When α-manganese(II) molybdate is calculated with r2SCAN+U+rVV10, without spin-orbit coupling, averaged at 300 K, over all directions, the mean hole mass is 4.40 mₑ.